indium gallium zinc oxide in R3m, (0001) biaxial strain, ε = +1.6%; r²SCAN+rVV10 (remark: doubtful); hole effective mass (harmonic mean over directions) 1.213 m0
rutile stannic oxide in P4_2/mnm, -3% uniaxial strain parallel to [001]; PBEsol (remark: doubtful); hole effective mass (harmonic mean over directions) 1.337 m0
ScB5N6 in Amm2; r²SCAN+rVV10 (remark: doubtful); hole effective mass (harmonic mean over directions) 1.268 m0
InGaSSe in P3m1, (0001) biaxial strain, ε = -3%; GLLB-SC; hole effective mass (harmonic mean over directions) 0.478 m0
macedonite (lead titanium oxide); mBJ; hole effective mass (harmonic mean over directions) 0.574 m0
CuGaCl4 in Cmmm, under 6 GPa pressure; PBEsol (remark: doubtful); hole effective mass (harmonic mean over directions) 1.885 m0
PSN in P4/mmm; r²SCAN+rVV10 (remark: doubtful); hole effective mass (harmonic mean over directions) 0.492 m0
NaBiZr2O6 in P4mm; revTPSS (remark: doubtful); hole effective mass (harmonic mean over directions) 1.855 m0
Sn3GeSi2N8 in Imm2, shear strain of +1.12% between the [001] and [010] directions; LDA; hole effective mass (harmonic mean over directions) 0.891 m0
arsenopyrite-type RuSbS, -0.75% uniaxial strain parallel to [010]; GLLB-SC (remark: doubtful); hole effective mass (harmonic mean over directions) 0.645 m0
PbMgSSe in P3m1; LDA; hole effective mass (harmonic mean over directions) 0.270 m0
GeSb2STe3, atomically thin sheet, in-plane uniaxial ε = +3%, ⊥ shortest lattice translation; GLLB-SC (remark: doubtful: the k-points may have missed a band edge, or a crossing of bands); hole effective mass (harmonic mean over directions) 0.330 m0
GeZr2O6 in C222; vdW-DF-C09 (remark: doubtful); hole effective mass (harmonic mean over directions) 3.485 m0
ordered Ga0.5Al0.5Sb in P3m1, +1.5% uniaxial deformation along [11-20], cell otherwise fixed; PBE+D3; hole effective mass (harmonic mean over directions) 0.082 m0
ZnSn3O4 in P4mm; PBE+D3(BJ); hole effective mass (harmonic mean over directions) 0.941 m0
BaSnHf2O6 in P4/mmm, under 10 GPa pressure; GLLB-SC (remark: doubtful); hole effective mass (harmonic mean over directions) 1.004 m0
HfWO5 in C2, (100) biaxial strain, ε = +2.4%; r2SCAN (remark: doubtful); hole effective mass (harmonic mean over directions) 3.178 m0
ordered Zr0.25Hf0.75S2, atomically thin sheet; PBEsol; hole effective mass (harmonic mean over directions) 0.249 m0
SrLa2SnO6 in P2_1/c; PBEsol (remark: doubtful); hole effective mass (harmonic mean over directions) 1.773 m0
wurtzite magnesium selenide, shear strain of +5.4% between the [0001] and [11-20] directions; PBEsol+D3; hole effective mass (harmonic mean over directions) 0.508 m0; strain energy per atom 3.255 meV/atom; stress in shear 0.760 GPa
SnSb2Te4, atomically thin sheet, in-plane strain: +1.5%, biaxial; r2SCAN; hole effective mass (harmonic mean over directions) 0.460 m0; strain energy per atom 3.360 meV/atom; average in-plane stress (tensile positive) 1.554 N/m
SnPbO2 in Cm; r2SCAN; hole effective mass (harmonic mean over directions) 1.480 m0
ordered MgS0.8Se0.2 in R3m; LDA; hole effective mass (harmonic mean over directions) 0.708 m0
GeSi11 in R3; PBEsol (remark: doubtful: the gap is so narrow that the bands may be inverted); hole effective mass (harmonic mean over directions) 0.251 m0
ordered In0.5Al0.5N in Pmn2_1, (001) biaxial strain, ε = -3%; PBE; hole effective mass (harmonic mean over directions) 0.434 m0; strain energy per atom 26.07 meV/atom; average in-plane stress (σ_xx + σ_yy)/2 (tensile > 0) -10.97 GPa
ZrSiC2 in P6_3mc, (0001)-plane biaxial strain: +1.5%, cell clamped out of plane; PBE; hole effective mass (harmonic mean over directions) 0.842 m0; strain energy per atom 6.386 meV/atom; average in-plane stress (σ_xx + σ_yy)/2 (tensile > 0) 4.994 GPa
α-Hg2MoO4 in C2/c; r²SCAN+rVV10; hole effective mass (harmonic mean over directions) 0.558 m0
Zr2SnPtS8 in C2/m, (100) biaxial strain, ε = +1.2%; PBE (remark: doubtful); hole effective mass (harmonic mean over directions) 0.750 m0
InGa3Al2N6 in Cm; revTPSS (remark: doubtful); hole effective mass (harmonic mean over directions) 0.554 m0
LaBiAl2O6 in P42/mcm, -1% biaxial strain in the (001) plane; r²SCAN+D3(BJ); hole effective mass (harmonic mean over directions) 0.736 m0; strain energy per atom 2.741 meV/atom; average in-plane stress (σ_xx + σ_yy)/2 (tensile > 0) -3.855 GPa
HfZr2SnO8 in Pmm2; PBE (remark: doubtful); hole effective mass (harmonic mean over directions) 1.525 m0
silicon monophosphide, atomically thin sheet; r2SCAN; hole effective mass (harmonic mean over directions) 1.643 m0